DFT results

Calculations on a (100) film of Pt5Ag6 (about 9 Å thick ({211} on the underlying cubic axes), with Ni for the outermost Pt) with HSE03 yield a net spin moment of 0.2 μB/atom.

With DFT-PBEsol, we obtain for NdFe2Si2 [#139] a net spin moment of 0.5 μB/atom.

Calculations on a (110)-oriented surface of FePd2Zn [#123] (film 7.8 angstroms in thickness) with DFT (r2SCAN) yield a net spin moment of 0.9 μB/atom.

Calculations on a (11-20)-oriented surface of Cr2TaNbC4 [#166] (film 6.1 angstroms in thickness) with HISS yield a net spin moment of 0.7 μB/atom.

Calculations on the (110) surface of Pd5Ni [P4/mmm] (7.7 Å film) with hybrid DFT (HSE06) yield a net spin moment of 0.5 μB/atom.

Calculations on a (10-10)-oriented surface of CoPtCu4 [#164] (film 4.5 angstroms in thickness) with HSE12s yield a net spin moment of 0.3 μB/atom.

Calculations on CoNi2RuCu3 [#44] with OFR2 yield a net spin moment of 0.4 μB/atom.

With hybrid DFT (HSE06), we obtain for a (001)-oriented surface of Y2FeC2 [#12] (film 22.5 angstroms in thickness) a net spin moment of 0.4 μB/atom.

With hybrid DFT (HSE06), we obtain for a (100)-oriented surface of SrV3O8 [#12] (film 8.6 angstroms in thickness) a net spin moment of 0.1 μB/atom.

With hybrid DFT (HSE06), we obtain for rhombohedral ErOF a net spin moment of 1.0 μB/atom.

Calculations on GdLuTi4Ir4 [#65] with DFT (r2SCAN) yield a net spin moment of 0.8 μB/atom.

With DFT (r2SCAN), we obtain for a (001) thin film of RuFeIr3 (ca. 10 Å thick, in the ordered crystal's own setting, outermost Ir sites occupied by Pd) (remark: doubtful) a net spin moment of 0.3 μB/atom.

Calculations on VTe2 [#160] with r2SCAN+D3(BJ)+SOC yield a net spin moment of 0.3 μB/atom.

Calculations on a (311)-oriented surface of RhCo3 [#221] (film 4.3 angstroms in thickness) with DFT (r2SCAN) yield a net spin moment of 1.8 μB/atom.

Calculations on a (110)-oriented surface of CoPtNi2Al4 [#99] (film 6.1 angstroms in thickness) with hybrid DFT (HSE06) yield a net spin moment of 0.2 μB/atom.

With hybrid DFT (HSE06), we obtain for Ni4Cu3 [#139] a net spin moment of 0.4 μB/atom.

With r2SCAN+rVV10, we obtain for YMn2Ga4 [#139] a net spin moment of 0.9 μB/atom.

With SCAN+rVV10, we obtain for Ca2CoCuO4 [Cmmm] (remark: doubtful: the run may have ended in a false, metastable or unconverged electronic or spin state) a net spin moment of 0.4 μB/atom.

Calculations on a (11-20) thin film of Ir2CoAl (thickness: approx. 8 Å) with DFT (LDA) yield a net spin moment of 0.3 μB/atom.

With BEEF-vdW, we obtain for a (11-20)-oriented surface of Ba2RhNi [#160] (film 6.4 angstroms in thickness) (remark: doubtful) a net spin moment of 0.1 μB/atom.

Calculations on a (100)-oriented surface of Rh4Ni3Ge [#139] (film 9.5 angstroms in thickness) with vdW-DF-C09 yield a net spin moment of 0.2 μB/atom.

Calculations on the (100) surface of GdPd2Si [Pnma] (7.3 Å film) with DFT (r2SCAN) yield a net spin moment of 1.9 μB/atom.

With DFT-PBEsol, we obtain for a (10-11)-oriented surface of Co2Ag [#164] (film 4.5 angstroms in thickness) a net spin moment of 1.1 μB/atom.

Calculations on the (110) surface of NpS [Fm-3m] (9.6 Å film) with PBEsol+SOC yield a net spin moment of 1.7 μB/atom.